Compound & System & Functional & Remark & Result \\
\hline
O-vacancy defect in low-density a-InGaZnO4 (4.75 g cm⁻³) & 168-atom cell, configuration 1, Fermi energy at the conduction band edge, ½O2 reference & HSE06 (relaxed in HSE06) & a learned potential made the glass; not checked against measurements & E_form,min + E_mig (long-range), charge +2 4.45 eV \\
interstitial H in amorphous In-Ga-Zn-O with an In:Ga:Zn atomic ratio of 1:3:6 & 154-atom cell, configuration 5, Fermi energy at the conduction band edge, ½H2 reference & HISS & a learned potential made the glass; the activation energy is too high, to judge by measurements; the highest saddle's energy is only estimated & E_form,min + E_mig (long-range), charge +1 0.79 eV \\
a-Ga-Zn-O (Ga:Zn = 1:5) containing an H_i defect & 150-atom cell, configuration 3, Fermi energy at the conduction band edge, ½H2 reference & HSE06 & a learned potential made the glass; the activation energy is too high, to judge by measurements & E_form,min + E_mig (long-range), charge +1 0.38 eV \\
interstitial H in amorphous In-Ga-Zn-O with an In:Ga:Zn atomic ratio of 10:1:1 & 177-atom cell, configuration 3, Fermi energy at the conduction band edge, ½H2 reference & HSE06 & a learned potential made the glass; the activation energy is too high, to judge by measurements & E_form,min + E_mig (long-range), charge +1 -0.29 eV \\
vacant O site in amorphous In–Ga–Zn oxide (In:Ga:Zn = 1:3:2) & 168-atom cell, configuration 1, Fermi energy at the conduction band edge, ½O2 reference & HSE06 (relaxed in HSE06) & a learned potential made the glass; not checked against measurements; corrected for the glass's own relaxation & E_form,min + E_mig (long-range), charge +2 4.40 eV \\
interstitial H in amorphous In-Zn oxide (In:Zn = 1:5) & 150-atom sample no. 1, Fermi level at the conduction band minimum, against ½H2 & r²SCAN & a learned potential made the glass; the activation energy is too high, to judge by measurements & E_form,min + E_mig (long-range), charge +1 -0.11 eV \\
vacant O site in amorphous In–Ga–Zn oxide (In:Ga:Zn = 1:4:1) & 174-atom cell, configuration 6, Fermi energy at the conduction band edge, ½O2 reference & HISS & a learned potential made the glass; not checked against measurements; the highest saddle's energy is only estimated & E_form,min + E_mig (long-range), charge +2 6.25 eV \\
a-In-Zn-O (In:Zn = 2:1) containing an H_i defect & 168-atom cell, configuration 3, Fermi energy at the conduction band edge, ½H2 reference & DD-PBE0 & a learned potential made the glass; the activation energy is too high, to judge by measurements & E_form,min + E_mig (long-range), charge +1 0.11 eV \\
vacant O site in amorphous In–Ga–Zn oxide (In:Ga:Zn = 1:1:2) & 162-atom cell, configuration 7, Fermi energy at the conduction band edge, ½O2 reference & r²SCAN & a learned potential made the glass; not checked against measurements; corrected for the glass's own relaxation & E_form,min + E_mig (long-range), charge +2 3.62 eV \\
an O vacancy in amorphous Ga-Zn oxide (Ga:Zn = 2:1) & 168-atom sample no. 4, Fermi level at the conduction band minimum, against ½O2 & HSE06 (relaxed in HSE06) & a learned potential made the glass; not checked against measurements & E_form,min + E_mig (long-range), charge +2 5.03 eV \\
V_O defect in amorphous In-Ga oxide, In/Ga = 1/5 & 180-atom cell, configuration 8, Fermi energy at the conduction band edge, ½O2 reference & HISS & a learned potential made the glass; not checked against measurements & E_form,min + E_mig (long-range), charge +2 5.13 eV \\
interstitial H in amorphous In-Ga-Zn oxide (In:Ga:Zn = 2:2:1) & 168-atom sample no. 8, Fermi level at the conduction band minimum, against ½H2 & DD-PBE0 & a learned potential made the glass; the activation energy is too high, to judge by measurements & E_form,min + E_mig (long-range), charge +1 0.80 eV \\
H interstitial in amorphous Ga2O3 & 180-atom cell, configuration 5, Fermi energy at the conduction band edge, ½H2 reference & DD-PBE0 & a learned potential made the glass; the activation energy is too high, to judge by measurements; the highest saddle's energy is only estimated & E_form,min + E_mig (long-range), charge +1 1.75 eV \\
vacant O site in amorphous In–Ga–Zn oxide (In:Ga:Zn = 5:1:6) & 162-atom cell, configuration 5, Fermi energy at the conduction band edge, ½O2 reference & HISS & a learned potential made the glass; not checked against measurements & E_form,min + E_mig (long-range), charge +2 4.26 eV \\
vacant O site in amorphous In–Ga–Zn oxide (In:Ga:Zn = 1:2:1) & 171-atom cell, configuration 4, Fermi energy at the conduction band edge, ½O2 reference & HISS & a learned potential made the glass; not checked against measurements; corrected for the glass's own relaxation & E_form,min + E_mig (long-range), charge +2 4.91 eV \\
vacant O site in amorphous In–Ga–Zn oxide (In:Ga:Zn = 3:1:1) & 168-atom cell, configuration 1, Fermi energy at the conduction band edge, ½O2 reference & DD-PBE0 & a learned potential made the glass; not checked against measurements & E_form,min + E_mig (long-range), charge +2 3.90 eV \\
interstitial H in amorphous In-Ga-Zn-O with an In:Ga:Zn atomic ratio of 3:2:1 & averaged over samples, Fermi level at EC, chemical potential from ½H2 & DD-PBE0 & a learned potential made the glass; the activation energy is too high, to judge by measurements & E_form,min + E_mig (long-range), charge +1 0.48 eV \\
interstitial H in amorphous Ga-Zn oxide (Ga:Zn = 1:2) & 156-atom sample no. 3, Fermi level at the conduction band minimum, against ½H2 & HSE06 & a learned potential made the glass; the activation energy is too high, to judge by measurements & E_form,min + E_mig (long-range), charge +1 0.74 eV \\
a-Ga-Zn-O (Ga:Zn = 1:1) containing an H_i defect & averaged over samples, Fermi level at EC, chemical potential from ½H2 & HISS & a learned potential made the glass; the activation energy is too high, to judge by measurements & E_form,min + E_mig (long-range), charge +1 1.30 eV \\
interstitial H in amorphous In-Ga-Zn-O with an In:Ga:Zn atomic ratio of 2:1:1 & 171-atom cell, configuration 3, Fermi energy at the conduction band edge, ½H2 reference & DD-PBE0 & a learned potential made the glass; the activation energy is too high, to judge by measurements; the highest saddle's energy is only estimated & E_form,min + E_mig (long-range), charge +1 0.53 eV \\
an O vacancy in amorphous In-Zn oxide (In:Zn = 1:1) & 162-atom sample no. 3, Fermi level at the conduction band minimum, against ½O2 & r²SCAN & a learned potential made the glass; not checked against measurements & E_form,min + E_mig (long-range), charge +2 2.07 eV \\
a-In-Ga-O (In:Ga = 1:1) containing an H_i defect & 180-atom cell, configuration 5, Fermi energy at the conduction band edge, ½H2 reference & r²SCAN & a learned potential made the glass; the activation energy is too high, to judge by measurements & E_form,min + E_mig (long-range), charge +1 0.10 eV \\
vacant O site in amorphous In–Ga–Zn oxide (In:Ga:Zn = 3:1:2) & 168-atom cell, configuration 5, Fermi energy at the conduction band edge, ½O2 reference & HSE06 (relaxed in HSE06) & a learned potential made the glass; not checked against measurements; the highest saddle's energy is only estimated & E_form,min + E_mig (long-range), charge +2 3.14 eV \\
interstitial H in amorphous In-Ga-Zn-O with an In:Ga:Zn atomic ratio of 2:1:3 & 162-atom cell, configuration 1, Fermi energy at the conduction band edge, ½H2 reference & HSE06 & a learned potential made the glass; the activation energy is too high, to judge by measurements & E_form,min + E_mig (long-range), charge +1 0.11 eV \\